DFT results

Task: estimate the the study of doping limits (r²SCAN+rVV10, against HSE06's band edges) result for tetragonal SnRb2I2Cl2 (I4/mmm).
Answer: n-type doping limit below the conduction-band bottom 1.31 eV and p-type doping limit above the valence-band top -0.13 eV

Q: What does the study of doping limits (r²SCAN+rVV10, against HSE06's band edges) give for KAuS2 (P4/mbm)?
A: The n-type doping limit below the conduction-band bottom is -0.38 eV and the p-type doping limit above the valence-band top is -0.26 eV.

Task: estimate the the study of doping limits (r²SCAN, against HSE06's band edges) result for rhombohedral BaCeO3 (R-3c).
Answer: n-type doping limit below the conduction-band bottom -0.41 eV

Q: What does the study of doping limits (r²SCAN+rVV10, against HSE06's band edges) give for rhombohedral Ba11Te9Cl4 (R-3m)?
A: The n-type doping limit below the conduction-band bottom is -1.15 eV.

Task: estimate the the study of doping limits (r²SCAN, against HSE06's band edges) result for orthorhombic HgCuSBr (Pbam).
Answer: n-type doping limit below the conduction-band bottom 0.64 eV and p-type doping limit above the valence-band top 0.10 eV

Q: What does the study of doping limits (r²SCAN+rVV10, against HSE06's band edges) give for orthorhombic Ag2RbAsS4 (I222)?
A: The n-type doping limit below the conduction-band bottom is 0.90 eV.

Q: What does the study of doping limits (r²SCAN, against HSE06's band edges) give for monoclinic Cs2SiTe3 (C2/m)?
A: The n-type doping limit below the conduction-band bottom is -0.05 eV.

Task: estimate the the study of doping limits (r²SCAN, against HSE06's band edges) result for monoclinic Nb2CuKO6 (C2/m).
Answer: n-type doping limit below the conduction-band bottom 1.42 eV

Q: What does the study of doping limits (r²SCAN+rVV10, against HSE06's band edges) give for orthorhombic InSr3P3 (Pnma)?
A: The n-type doping limit below the conduction-band bottom is -0.29 eV and the p-type doping limit above the valence-band top is 0.07 eV.